Simulation summary

At the PBE+D3 level, the (110) surface plane of fluorite-type Al2Cu (12.3 Å film) (remark: doubtful: it includes the strain energy of another functional's geometry) shows a surface energy σ of 1.59 J/m^2. According to DFT-PBEsol, Pb4Hf2TiSnO12 in I4mm has a cell volume per atom of 13.6 Å³ per atom. At the MACE-MPA-0 (machine-learned potential) level, a neutral O vacancy (5-fold site) in Ba2LaCu3O6 in P4/mmm (24-atom cell, from the pure elements) shows a defect formation enthalpy ΔHf of 4.13 eV. According to DFT-PBEsol, ordered Sn0.2Si0.3Ge0.5 in Imm2, #44 has a formation energy from the elements of 0.05 eV atom⁻¹. According to PBE0@PBE, the (010) surface of monoclinic ZrO2 in P21/c (5.2 Å film) has an ionisation energy of 5.29 eV. According to optB88-vdW, a sheet of FeOCl in Pmmn (1 layer) (remark: not the ground state) has a cleavage energy of 0.31 J/m^2. At the PBE+D3(BJ) level, a 2D slab of MgSn2O3 in C2/m, #12 (2 layers) shows a cleavage energy of 0.41 J/m^2. According to PBE+D3(BJ), Ga2AlInAs2Bi2 in Pm (remark: doubtful: it includes the strain energy of another functional's geometry) has a formation energy from the elements of -0.07 eV atom⁻¹. At the DFT-PBEsol level, a neutral vacant O site (next to 1 Hf) in Ba2HfO4 in I4/mmm, #139 (35-atom cell) shows a calculated widest band gap in the vicinity of the Fermi level of 3.019 eV and a calculated E_LUMO − E_HOMO of 0.242 eV. At the DFT (LDA) level, a substitutional Cl impurity at the C site in TiMoC2 in R-3m, #166 (1 in 14) (remark: doubtful: it includes the strain energy of another functional's geometry) shows a substitutional energy of 0.94 eV. At the PET-OMat-S (machine-learned potential) level, Sn4S5Te2Se in Cm, #8 shows a G_VRH of 18.71 GPa, a Hill Young's modulus EH of 47.47 GPa, a highest Γ-point phonon frequency of the simulation cell of 292.8 cm^-1, a mixing energy relative to Sn4S5Se3 and Sn4S5Te3 in the R3m structure of 4.503 meV per atom, a ν_VRH of 0.269 and a longitudinal sound velocity vl (polycrystalline) of 3.476 km s⁻¹. At the DFT (LDA) level, ScZnAlO4 in R3m shows a CBM effective mass of 0.42 m₀. At the vdW-DF-cx level, BaNb3O6 in R3m, #160 shows a N(E) within ~0.4 eV of EF of 0.398 states/eV per atom. At the PBE+D3 level, In3Sb3SeTe2S6 in Cm, #8 shows a mixing energy relative to In3Sb3SeTe8 and In3Sb3SeS8 in the Cm structure of 15.88 meV per atom. At the DFT-PBE level, the (001) surface of GaTa4Se8 in F-43m (5.2 Å film) shows a N(E) within ~0.2 eV of EF of 0.651 states/eV per atom. At the PBE0 level, a substitutional Mn impurity at the Li site (site 2 of 3) in Li6O2ClBr in P4/mmm, #123 (1 in 18) (remark: doubtful) shows a calculated widest band gap in the vicinity of the Fermi level of 2.500 eV.